Simulation summary

Q: What does MGGAC give for a neutral B interstitial (B_i) in GaHf3N2 [P6_3/mmc, no. 194] (48-site supercell)?
A: The density of states within about 0.4 eV of the Fermi energy is 0.268 states/eV per atom.

Q: What does HISS give for TaAlB [Cmcm]?
A: The theoretical E_gap is 0.00 eV.

Q: What does PBEsol give for a Bi substitutional on S (Bi_S) in In3CuP2S2 [P-4m2, no. 115] (1 in every 8 substituted)?
A: The substitutional energy is 2.01 eV.

Q: What does r²SCAN+D3(BJ) give for ScAlNb2O8 [Cm]?
A: The theoretical maximum gap around the Fermi energy is 3.763 eV and the theoretical energy of the lowest unoccupied state relative to the highest occupied state is 3.763 eV.

Q: What does PBEsol give for a Ge substitutional on Mo (Ge_Mo) (site 1 of 2) in delta-MoN [P6_3mc, no. 186] (1 in every 16 substituted)?
A: The density of states within about 0.4 eV of the Fermi energy is 0.485 states/eV per atom.

Q: What does PBEsol give for the (010) surface plane of BeCsBr3 [Cmc2_1, no. 36] (film thickness 21.4 Å) (remark: doubtful: the cells may differ in a second way, such as a distortion that only some of them made, so their differences needn't come from the stated change)?
A: The ionisation energy is 6.38 eV.

Q: What does HSE12 give for Sb substituting for Sn in SrIr2GaSn [Cmme] (1 in 6)?
A: The density of states within about 0.4 eV of the Fermi energy is 0.319 states/eV per atom.

Q: What does LDA give for Sn substituting for Al (site 4 of 4) in MnAl5 [P21/m] (1 in 30)?
A: The density of states within about 0.4 eV of the Fermi energy is 0.525 states/eV per atom.

Q: What does PBEsol0 give for ZrMgK2Se2S2 [P2/m, no. 10] (remark: doubtful: it includes the strain energy of another functional's geometry)?
A: The formation energy referenced to the P2/m phases of K2MgZrS4 and K2MgZrSe4 is 2.782 meV per atom.

Q: What does r²SCAN+D3(BJ) give for a nanosheet of Sn3TiS2Se6 [Cm, no. 8] (number of layers: 1)?
A: The ionisation energy is 6.23 eV.

Q: What does HSE06 give for AuNi3C [Pm-3m, no. 221]?
A: The largest local spin magnetic moment μ_spin is 0.379 μ_B.

Task: estimate the HSE06 result for a neutral vacant In site (Va_In) in InCu4Ag [F-43m, no. 216] (24-atom cell, μ_i = μ_i(pure element)) (remark: doubtful: it includes the strain energy of another functional's geometry).
Answer: formation energy E_f 1.68 eV

Q: What does PBEsol give for Sc2Co2Si [C2/c]?
A: The density of states within about 0.2 eV of the Fermi energy is 0.855 states/eV per atom, the Hill-averaged shear modulus G_H is 45.05 GPa, the isotropic Young's modulus in the Voigt–Reuss–Hill (VRH) scheme is 121.7 GPa, the Voigt-Reuss-Hill Poisson ratio ν_VRH is 0.351, the polycrystalline longitudinal elastic wave velocity v_l is 6.069 km/s and the S-wave velocity of the polycrystalline material is 2.910 km/s.

Q: What does r²SCANh give for HfO2 [P42/nmc]?
A: The theoretical maximum gap around the Fermi energy is 6.153 eV and the theoretical energy of the lowest unoccupied state relative to the highest occupied state is 6.153 eV.
Measurements on HfO2 (amorphous) find a band gap of 5.7 eV (electron energy loss spectroscopy).

Q: What does PBE0-1/3 give for HgZnMg2SSe3 [Pm, no. 6]?
A: The theoretical E_gap is 3.08 eV.

Q: What does SOGGA give for Ga substituting for Cu in NiAs-type SnCu [P63/mmc] (1 in 16) (remark: doubtful)?
A: The density of states within about 0.4 eV of the Fermi energy is 0.331 states/eV per atom.

Q: What does revTPSS give for Se on a lattice site (Se_Si) (site 1 of 3) in open-framework Si (Si24) (1 in every 36 substituted) (remark: doubtful)?
A: The net μ_spin per cell is 0.261 μ_B and the largest local spin magnetic moment μ_spin is 0.020 μ_B.

Task: estimate the r²SCAN result for a neutral vacant Co site (Va_Co) (site 4 of 4) in NiCo7Fe8 [I4/mmm, no. 139] (32-site supercell).
Answer: average outward breathing displacement of the defect's nearest neighbours -0.081 angstrom and maximum host-atom displacement Δr_max 0.083 angstrom

Q: What does HSE06 give for the (11-20) surface of Pt2Pd7 [P-31m] (4.8 Å film)?
A: The theoretical E_gap is 0.00 eV.

Task: estimate the LDA result for the (110) surface plane of InAgIrMg [F-43m, no. 216] (film thickness 4.6 Å) (remark: doubtful: it includes the strain energy of another functional's geometry).
Answer: specific surface energy 1.20 J/m2

Task: estimate the PBEsol result for the (010) surface plane of PdNb3 [Cmmm, no. 65] (film thickness 4.4 Å).
Answer: theoretical E_gap 0.00 eV

Task: estimate the r²SCAN+D3(BJ) result for a Se substitutional on N (Se_N) in Ba3NF3 [P2_1/m, no. 11] (1 in every 4 substituted).
Answer: substitutional energy -1.75 eV

Q: What does LDA give for WMoBaO6 [P312, no. 149]?
A: The magnetic moment per atom is 0.21 Bohr magnetons per atom.

Task: estimate the PBEsol+SOC result for the (11-20) surface plane of Cu2UAs2 [P-3m1, no. 164] (film thickness 6.0 Å).
Answer: magnetic moment per atom 0.35 Bohr magnetons per atom